{"formula": "TbCuTe2", "sg": "P3m1, No. 156", "xc": "PBEsol", "energy to lift an f electron into the empty bands, in the Hubbard-I limit [eV]": 3.5}